crystal & space group & case & method & result \\
\hline
Bi6MoO12 & R-3 & interstitial P atom & the study of a defect (r²SCAN, against HSE06's band edges) & defect's formation energy in mid-gap, under the growth that favours it -0.30 eV; interstitial's formation energy in mid-gap, from its element -5.02 eV \\
Ba4In2Te2Se5 & P4/mbm & Mg on the In site & the study of a defect (r²SCAN+rVV10, against HSE06's band edges, with one trapped carrier's self-interaction removed) & defect's formation energy in mid-gap, under the growth that favours it -0.06 eV \\